Computed values

With r2SCAN meta-GGA, we obtain for an O atom (bonded to 2 In, 1 Ga and 1 Zn; 3.55 Å from the defect) at interstitial H (charge +1; as a hydroxyl; nearest metals Zn at 2.4 Å, In at 2.5 Å, Zn at 2.6 Å, In at 2.7 Å and Ga at 3.0 Å) in amorphous phase of In-Ga-Zn-O with 4:2:3 cation stoichiometry (remark: not checked against measurements; a learned potential made the glass; without the cell's charged background, about 0.2 eV higher per unit of positive charge; with the core hole its sign may differ) an initial-state O 1s core-level shift (CLS) from the mean O binding energy in the defect-free film of 0.09 eV and an initial-state O 1s core-level shift (CLS) from the same atom's binding energy in the pristine structure of 0.04 eV.
Calculations on an O atom (bonded to 1 In, 1 Ga and 1 Zn; 3.24 Å from the defect) at interstitial H (charge -1; as a hydroxyl; nearest metals Ga at 2.4 Å, Ga at 2.5 Å, Zn at 2.5 Å, Zn at 2.7 Å and In at 2.9 Å) in low-density non-crystalline InGaZnO4 (mass density 5.53 g/cm³) with r2SCAN meta-GGA (remark: not checked against measurements; a learned potential made the glass; metals trap two of the electrons, and in HSE06 such forms are almost never as stable as charge +1; includes a lasting rearrangement of the glass; without the cell's charged background, about 0.2 eV higher per unit of positive charge; with the core hole its sign may differ) yield an initial-state O 1s core-level shift (CLS) from the mean O binding energy in the defect-free film of 0.20 eV and an initial-state O 1s core-level shift (CLS) from the same atom's binding energy in the pristine structure of 0.41 eV.
With r2SCAN meta-GGA, we obtain for an O atom (bonded to 1 In, 1 Ga and 1 Zn; 3.40 Å from the defect) at an O vacancy (charge +2; the missing O was bonded to 2 In and 2 Zn; nearest metals In at 2.2 Å, Zn at 2.2 Å, Zn at 2.2 Å, In at 2.3 Å and Zn at 3.6 Å) in amorphous In-Ga-Zn oxide (In:Ga:Zn = 5:1:6) (remark: not checked against measurements; a learned potential made the glass; includes a lasting rearrangement of the glass; without the cell's charged background, about 0.2 eV higher per unit of positive charge; with the core hole its sign may differ) an initial-state O 1s core-level shift (CLS) from the mean O binding energy in the defect-free film of -0.37 eV and an initial-state O 1s core-level shift (CLS) from the same atom's binding energy in the pristine structure of 0.19 eV.
With r2SCAN meta-GGA, we obtain for an O atom (bonded to 1 Ga and 2 Zn; to 2 Ga and 2 Zn without the defect; 2.68 Å from the defect) at interstitial H (charge -1; as H on metal; nearest metals Zn at 1.8 Å, In at 1.8 Å, Ga at 2.6 Å, Zn at 2.9 Å and Zn at 3.0 Å) in amorphous phase of In-Ga-Zn-O with 1:3:2 cation stoichiometry (remark: not checked against measurements; a learned potential made the glass; usually not the lowest form at this charge; without the cell's charged background, about 0.2 eV higher per unit of positive charge; with the core hole its sign may differ) an initial-state O 1s core-level shift (CLS) from the mean O binding energy in the defect-free film of -0.34 eV and an initial-state O 1s core-level shift (CLS) from the same atom's binding energy in the pristine structure of -0.02 eV.
Calculations on an O atom (bonded to 1 In and 3 Zn; 3.29 Å from the defect) at interstitial H (charge +1; as a hydroxyl; nearest metals In at 2.5 Å, In at 2.7 Å, In at 2.8 Å, Zn at 2.8 Å and In at 2.9 Å) in amorphous phase of In-Ga-Zn-O with 2:1:2 cation stoichiometry with r2SCAN meta-GGA (remark: not checked against measurements; a learned potential made the glass; includes a lasting rearrangement of the glass; without the cell's charged background, about 0.2 eV higher per unit of positive charge; with the core hole its sign may differ) yield an initial-state O 1s core-level shift (CLS) from the mean O binding energy in the defect-free film of -0.15 eV and an initial-state O 1s core-level shift (CLS) from the same atom's binding energy in the pristine structure of 0.05 eV.
With r2SCAN meta-GGA, we obtain for an O atom (bonded to 3 Ga; to 4 Ga without the defect; 3.15 Å from the defect) at an O vacancy holding two H (charge 0; as two H on metals; the missing O was bonded to 1 In and 3 Ga; nearest metals Ga at 2.1 Å, Ga at 2.1 Å, In at 2.3 Å, Ga at 2.8 Å and In at 3.5 Å) in a-In-Ga-O (cation ratio In:Ga = 1:5) (remark: not checked against measurements; a learned potential made the glass; with the core hole its sign may differ) an initial-state O 1s core-level shift (CLS) from the mean O binding energy in the defect-free film of 0.32 eV and an initial-state O 1s core-level shift (CLS) from the same atom's binding energy in the pristine structure of -0.34 eV.
With r2SCAN meta-GGA, we obtain for an O atom (bonded to 4 In; 3.26 Å from the defect) at interstitial H (charge +1; as a hydroxyl; nearest metals In at 2.6 Å, In at 2.6 Å, In at 3.0 Å, Ga at 3.2 Å and In at 3.8 Å) in amorphous phase of In-Ga-Zn-O with 3:1:1 cation stoichiometry (remark: not checked against measurements; a learned potential made the glass; without the cell's charged background, about 0.2 eV higher per unit of positive charge; with the core hole its sign may differ) an initial-state O 1s core-level shift (CLS) from the mean O binding energy in the defect-free film of 0.07 eV and an initial-state O 1s core-level shift (CLS) from the same atom's binding energy in the pristine structure of 0.28 eV.
Calculations on an O atom (neighbours Zn at 1.92 Å (which has 4 O), In at 2.03 Å (6 O), In at 2.13 Å (6 O); 3.4 Å from the defect) at an O vacancy (charge 0; the missing O was bonded to 2 In and 2 Zn; nearest metals In at 1.3 Å, In at 1.8 Å, Zn at 2.3 Å, Zn at 2.7 Å and Ga at 3.5 Å) in amorphous phase of In-Ga-Zn-O with 2:1:1 cation stoichiometry with r2SCAN meta-GGA (remark: not checked against measurements; a learned potential made the glass; includes a lasting rearrangement of the glass; with the core hole its sign may differ) yield an initial-state O 1s core-level shift (CLS) from the mean O binding energy in the defect-free film of -0.71 eV and an initial-state O 1s core-level shift (CLS) from the same atom's binding energy in the pristine structure of -0.51 eV.
Calculations on an O atom (bonded to 4 In; 3.15 Å from the defect) at an O vacancy holding one H (charge +1; as H on metal; the missing O was bonded to 2 In, 1 Ga and 1 Zn; nearest metals In at 2.0 Å, In at 2.2 Å, Ga at 2.3 Å, Zn at 2.9 Å and Ga at 3.3 Å) in amorphous phase of In-Ga-Zn-O with 3:1:2 cation stoichiometry with r2SCAN meta-GGA (remark: not checked against measurements; a learned potential made the glass; without the cell's charged background, about 0.2 eV higher per unit of positive charge; with the core hole its sign may differ) yield an initial-state O 1s core-level shift (CLS) from the mean O binding energy in the defect-free film of 0.02 eV and an initial-state O 1s core-level shift (CLS) from the same atom's binding energy in the pristine structure of -0.32 eV.
With r2SCAN meta-GGA, we obtain for an O atom (bonded to 4 In; 3.12 Å from the defect) at an O vacancy holding two H (charge +2; as one H on metal and a hydroxyl; the missing O was bonded to 4 In; nearest metals In at 2.0 Å, In at 2.1 Å, In at 2.4 Å, In at 2.6 Å and In at 3.5 Å) in amorphous In-Zn oxide (In:Zn = 1:1) (remark: not checked against measurements; a learned potential made the glass; without the cell's charged background, about 0.2 eV higher per unit of positive charge; with the core hole its sign may differ) an initial-state O 1s core-level shift (CLS) from the mean O binding energy in the defect-free film of -0.06 eV and an initial-state O 1s core-level shift (CLS) from the same atom's binding energy in the pristine structure of 0.05 eV.
With r2SCAN meta-GGA, we obtain for an O atom (bonded to 2 In and 1 Zn; 3.66 Å from the defect) at interstitial H (charge -1; as a hydroxyl; nearest metals Ga at 2.5 Å, In at 2.7 Å, Ga at 2.8 Å, In at 3.0 Å and Zn at 3.1 Å) in amorphous In-Ga-Zn oxide (In:Ga:Zn = 1:1:2) (remark: not checked against measurements; a learned potential made the glass; the structure isn't a minimum in HSE06; metals trap two of the electrons, and in HSE06 such forms are almost never as stable as charge +1; includes a lasting rearrangement of the glass; without the cell's charged background, about 0.2 eV higher per unit of positive charge; with the core hole its sign may differ) an initial-state O 1s core-level shift (CLS) from the mean O binding energy in the defect-free film of -0.37 eV and an initial-state O 1s core-level shift (CLS) from the same atom's binding energy in the pristine structure of 0.47 eV.
Calculations on an O atom (bonded to 4 In; to 3 In without the defect; 3.28 Å from the defect) at interstitial H (charge -1; as a hydroxyl; nearest metals In at 2.6 Å, In at 2.6 Å, In at 2.8 Å, In at 2.9 Å and In at 3.0 Å) in In2O3 with an amorphous structure with r2SCAN meta-GGA (remark: not checked against measurements; a learned potential made the glass; it may ionize in a larger cell; metals trap two of the electrons, and in HSE06 such forms are almost never as stable as charge +1; includes a lasting rearrangement of the glass; without the cell's charged background, about 0.2 eV higher per unit of positive charge; with the core hole its sign may differ) yield an initial-state O 1s core-level shift (CLS) from the mean O binding energy in the defect-free film of -0.11 eV and an initial-state O 1s core-level shift (CLS) from the same atom's binding energy in the pristine structure of -0.05 eV.